[HSE06+D3(BJ)] Lu1 S4 Ta1 [No. 10]: energy of formation = -1.60 eV/atom
[HSE06] LiBSe2 [I-42d]: energy of formation = -0.66 eV/atom
[r²SCAN] La2 Mn1 Ni3 Sn4 [No. 115] (remark: not the ground state): energy of formation = -0.55 eV/atom
[PET-MAD-S 1.6 (machine-learned potential)] Mo1 Pb3 S6 Se2 [No. 12]: energy of formation = -0.28 eV/atom
[HSE06] Ni1 Ru1 Sc2 [No. 225] (remark: doubtful: it includes the strain energy of another functional's geometry): energy of formation = -0.69 eV/atom
[vdW-DF-cx] ordered ZrS0.8Se1.2 [No. 156] (remark: doubtful: it includes the strain energy of another functional's geometry): energy of formation = -1.58 eV/atom
[GGA-PBEsol] Fe1 Mo1 V1 [No. 129]: energy of formation = -0.08 eV/atom
[SevenNet-0 (machine-learned potential)] PtCu5 [C2/m]: energy of formation = -0.07 eV/atom
[RPA@PBEsol] Fe3 Pd1 [No. 65] (remark: doubtful: it includes the strain energy of another functional's geometry): energy of formation = -0.02 eV/atom
[PET-OMat-S (machine-learned potential)] B4 Cr3 Mo1 [No. 6]: energy of formation = -0.49 eV/atom
[MACE-MPA-0 (machine-learned potential)] ordered Hf0.5Ti2.5Fe2Cu [No. 139]: energy of formation = -0.26 eV/atom
[r2SCAN+D3(BJ)] fluorobenzoic acid [No. 4]: energy of formation = -0.39 eV/atom
[r²SCAN] Al3 Co2 Cu1 [No. 139]: energy of formation = -0.42 eV/atom
[r²SCAN] ordered ScW0.5Mo0.5 [No. 99]: energy of formation = 0.06 eV/atom
[r²SCAN] Au2 Pt1 Sc3 [No. 123]: energy of formation = -1.02 eV/atom
[r2SCAN+rVV10] Co1 Ni2 Ru1 Si8 [No. 166] (remark: doubtful: it includes the strain energy of another functional's geometry): energy of formation = -0.39 eV/atom